| crystal | symmetry | system | functional | distance from the Br atom to its nearest neighbour, Ga (charge +2) [Å] | displacement of the Br atom from the lattice site (charge +2) [Å] | distance from the Br atom to its nearest neighbour, Ga (charge +1) [Å] | displacement of the Br atom from the lattice site (charge +1) [Å] |
|---|---|---|---|---|---|---|---|
| Ga7AlAs8 | No. 216 | Br atom occupying an As lattice site, ordered alloy, 16e site, 4 Ga neighbours at a mean 2.46 Å | HSE06 | 2.73 | 0.04 | 2.73 | 0.05 |